Simulation summary

- monoclinic HfO2 [P21/c], interstitial Mo, net spin 0 μB at charge +6 and 1 μB at charge +5: DD-r2SCAN (remark: an unsure charge correction; such values missed their lab check) Franck–Condon relaxation energy in charge state +6 after a vertical transition from charge state +5 0.90 eV, Huang–Rhys factor in charge state +6, starting from the geometry of charge state +5 22, 1D effective phonon energy ħΩ, charge +6, +6/+5 CCD 34 meV, Franck–Condon relaxation energy in charge state +5 after a vertical transition from charge state +6 0.96 eV, Huang–Rhys factor in charge state +5, starting from the geometry of charge state +6 23, 1D effective phonon energy ħΩ, charge +5, +6/+5 CCD 34 meV